DFT results

F2 adsorbed on amorphous SiO2 with 4.1 Si-CH3 per nm², coverage 0.69 per nm², intact by r2SCAN+rVV10 (remark: one small patch, and a learned potential made the glass; at best metastable, as a reacted form is lower in r2SCAN+rVV10) -> energy cost of deforming the surface to its adsorbed geometry 0.00 eV, adsorbate deformation energy 0.00 eV, adsorbate-surface interaction energy relative to the deformed fragments -0.19 eV, non-local dispersion part of the adsorption energy -0.10 eV, change in zero-point vibrational energy on adsorption 0.01 eV, highest harmonic wavenumber of the adsorbate 1002 cm-1